## SrZnAsF(101) surface (P4/nmm), Sr-terminated, with ZnF beneath
r2SCAN results
outward displacement of the outermost Sr atoms relative to the slab centre: -0.24 angstrom

## CaP4(001) surface (P2_1/c), terminated by a half layer of Ca, with P beneath
r2SCAN results
outward displacement of the outermost Ca atoms relative to the slab centre: -0.79 angstrom

## beta1-NiZn(100) surface (P4/mmm), terminated by a half layer of Ni, with Zn beneath
r2SCAN results
outward displacement of the outermost Ni atoms relative to the slab centre: -0.30 angstrom

## Hf3Sn2S8(100) surface (C2/m), Sn-terminated, with 4 S beneath
r2SCAN results
outward displacement of the outermost Sn atoms relative to the slab centre: -0.98 angstrom

## barium copper sulfide fluoride (BaCuSF) (P4/nmm), (101) facet, S-terminated, with CuF beneath
r2SCAN results
outward displacement of the outermost S atoms relative to the slab centre: -0.18 angstrom

## Co3Si4 (C2/m), (010) surface, ending in Co3Si4 over Co3Si4
r2SCAN results
outward displacement of the outermost Co atoms relative to the slab centre: 0.02 angstrom

## pyrite iron disulphide(110) surface (Pa-3), S-terminated, with Fe2S2 beneath
r2SCAN results
outward displacement of the outermost S atoms relative to the slab centre: -0.12 angstrom

## CrNb2Se4(100) surface (C2/m), terminated by a half layer of Cr, with Se beneath
r2SCAN results
outward displacement of the outermost Cr atoms relative to the slab centre: -0.37 angstrom

## PdAuSe4(100) surface (P2/m), Se-terminated, with Se and PdAu beneath
r2SCAN results
outward displacement of the outermost Se atoms relative to the slab centre: -0.03 angstrom

## CaAuZnSi2(001) surface (I-4m2), terminated by a half layer of AuZn, with Si beneath
r2SCAN results
outward displacement of the outermost Au atoms relative to the slab centre: -0.58 angstrom
outward displacement of the outermost Zn atoms relative to the slab centre: -0.60 angstrom

## 1T-hafnium(IV) selenide(0001) surface (P-3m1), Se-terminated, with Hf beneath
r²SCAN+rVV10 results
outward displacement of the outermost Se atoms relative to the slab centre: 0.01 angstrom

## Sc3In2Ga(110) surface (P4/mmm), Sc3In2Ga-terminated, with Sc3In2Ga beneath
r2SCAN results
outward displacement of the outermost Sc atoms relative to the slab centre: 0.06 angstrom
outward displacement of the outermost In atoms relative to the slab centre: 0.04 angstrom
outward displacement of the outermost Ga atoms relative to the slab centre: -0.11 angstrom

## ordered CdTe0.75S0.25(010) surface (Pmn2_1), Cd2Te2-terminated, with CdS beneath
r²SCAN+rVV10 results
outward displacement of the outermost Cd atoms relative to the slab centre: -0.66 angstrom
outward displacement of the outermost Te atoms relative to the slab centre: 0.25 angstrom

## HoHg(110) surface (Pm-3m), HoHg-terminated, with HoHg beneath
r2SCAN results
outward displacement of the outermost Hg atoms relative to the slab centre: -0.07 angstrom
outward displacement of the outermost Ho atoms relative to the slab centre: -0.02 angstrom

## C6H6Cl2FeN2S2(201) surface (C2/c), H-terminated, with H, C, C (out of CCl), Cl (out of CCl), H, S, N and FeC2 beneath
r²SCAN+rVV10 results
outward displacement of the outermost H atoms relative to the slab centre: 0.06 angstrom

## fluorite-type PtSn2(100) surface, terminated by a half layer of Pt, with 2 Sn beneath
r2SCAN results
outward displacement of the outermost Pt atoms relative to the slab centre: -0.75 angstrom